With vdW-DF2, we obtain for trigonal HfS$_3$Se$_7$Zr$_4$ (P3m1) an average volume per atom of 27 Å3/atom.

Calculations on tetragonal AlMg$_4$Sn (P4/mmm) with rMS-RPBEl yield an average volume per atom of 26 Å3/atom.

Calculations on trigonal Ga$_2$N$_2$TaTi$_3$ (P3m1) with HSE06 yield a compression modulus of 190 GPa.

Calculations on orthorhombic AlLuZn (Imma) with r²SCAN yield a formation energy per atom of -0.5 eV per atom.

Calculations on orthorhombic CdInScSe$_3$ (Cmcm) with HSE06 (remark: doubtful: this method may have relaxed the cell to another structure than the given one) yield a compression modulus of 19 GPa.

With HSE06, we obtain for TiNbNi2Zn2 (P-3m1) a density of states N(E) averaged over approximately E$_F$ ± 0.2 eV of 0.359 states/eV per atom, a Hill-averaged shear modulus G$_H$ of 69.74 GPa, a Young's modulus E in the Hill approximation of 182.6 GPa, an elastic constant C$_{11}$ of 271.2 GPa, an elastic constant C$_{12}$ of 116.0 GPa and an elastic constant C$_{13}$ of 86.33 GPa.

Calculations on orthorhombic La$_4$O$_4$Se$_3$ (Amm2) (-0.8% biaxial strain in the (010) plane) with r²SCAN (remark: doubtful: the k-mesh, or the interpolation on it, may be too coarse) yield an ε$_∞$ (isotropic average) of 7.939.

Calculations on tetragonal N$_4$SiSnZn$_2$ (I$\bar{4}$) (+2% biaxial strain in the (001) plane, other dimensions held) with PBEsol+D3(BJ) yield a computed band-gap energy of 1.2 eV.

With PET-MAD-S 1.6 (machine-learned potential), we obtain for GePb2Si2C4Sn (P1) (+1% uniaxial strain along [001]) (remark: without LO-TO splitting) a top zone-centre optical mode of 725 cm^-1.

With HSE06, we obtain for tetragonal Pt$_2$ScZn (I4/mmm) (-0.75% uniaxial strain along [100]) a lowest q = 0 optical phonon frequency ν$_{opt}$ (minus sign if imaginary) of 101.4 cm^-1.

With PBEsol+D3(BJ), we obtain for hexagonal Br$_2$FLa (P6$_3$/mmc) (+1.5% uniaxial strain along [11-20], other dimensions held) (remark: doubtful: it relaxed to a cell whose proportions differ from the given one's by over 8%) a lowest q = 0 optical phonon frequency ν$_{opt}$ (minus sign if imaginary) of 26.70 cm^-1.

Calculations on rock-salt ScSe (-0.75% biaxial strain in the (110) plane) with PBEsol yield a lowest q = 0 optical phonon frequency ν$_{opt}$ (minus sign if imaginary) of 246.6 cm^-1.

Calculations on hexagonal RhScSi (P$\bar{6}$2m) with PBEsol yield a density of states N(E) averaged over approximately E$_F$ ± 0.2 eV of 0.369 states/eV per atom, a Hill-averaged shear modulus G$_H$ of 88.19 GPa, a Young's modulus E in the Hill approximation of 224.7 GPa, an elastic constant C$_{11}$ of 287.2 GPa, an elastic constant C$_{12}$ of 96.90 GPa and an elastic constant C$_{13}$ of 126.9 GPa.

Calculations on MgCd2ZnSe4 (R3m) with MACE-MPA-0 (machine-learned potential) yield a compression modulus of 44 GPa.

With r²SCAN, we obtain for tetragonal Ba$_2$IrO$_4$ (I4/mmm) (+2.4% shear strain between [100] and [001]) a mean nearest-neighbour (NN) spacing of 2.214 angstrom, a minimum distance from O to its nearest neighbors of 2.005 angstrom and a maximum distance from O to its first-shell neighbors of 2.060 angstrom.

With PBEsol+D3, we obtain for orthorhombic Al$_3$InSb$_4$ (Pmm2) (+1.6% uniaxial strain along [100]) an average volume per atom of 30 Å3/atom.

Calculations on tetragonal AlNb$_3$Ru$_4$ (I4/mmm) with PBEsol yield a density of states N(E) averaged over approximately E$_F$ ± 0.2 eV of 0.727 states/eV per atom, a Hill-averaged shear modulus G$_H$ of 94.16 GPa, a Young's modulus E in the Hill approximation of 251.1 GPa, an elastic constant C$_{11}$ of 376.6 GPa, an elastic constant C$_{12}$ of 164.8 GPa and an elastic constant C$_{13}$ of 212.1 GPa.

With r²SCAN, we obtain for cubic InLiRh$_2$ (Fm$\bar{3}$m) (remark: without LO-TO splitting) a top zone-centre optical mode of 377 cm^-1.

With PET-OMAD-S (machine-learned potential), we obtain for hexagonal GaRuY (P$\bar{6}$m2) a Hill-averaged shear modulus G$_H$ of 35.77 GPa, a Young's modulus E in the Hill approximation of 96.60 GPa, an elastic constant C$_{11}$ of 188.8 GPa, an elastic constant C$_{12}$ of 137.8 GPa, an elastic constant C$_{13}$ of 66.60 GPa and an elastic constant C$_{33}$ of 117.9 GPa.

With HSE06, we obtain for tetragonal Hg$_3$SeSnTe$_3$ (P4/mmm) (on the lattice of Pb3SnSeTe3) a density of states N(E) averaged over approximately E$_F$ ± 0.2 eV of 0.384 states/eV per atom.

Calculations on rhombohedral KN$_3$ (R$\bar{3}$m) with r²SCAN yield a static dielectric constant ε$_0$ of 4. When KN3 (I4/mcm) is measured, the static permittivity is 6.9.

Calculations on cubic AlNbO$_6$Sr$_2$ (Fm$\bar{3}$m) (+1.6% uniaxial strain along [110]) with AM05 yield an ε$_∞$ (isotropic average) of 4.630 and a static refractive index n(0) averaged over directions of 2.152.

Calculations on orthorhombic GaInS$_2$Se (Cmc2$_1$) (-0.75% uniaxial strain along [010]) with SevenNet-0+D3(BJ) (machine-learned potential) yield a strain energy of 0.126 meV per atom and a σ (uniaxial, tension positive) of -0.231 GPa.

Calculations on Ir2NiAg2 (R-3m) with PBEsol yield a transverse acoustic velocity v$_T$ in polycrystalline form of 2.466 km/s and a Debye temperature Θ$_D$ from the average sound velocity of 338.1 K.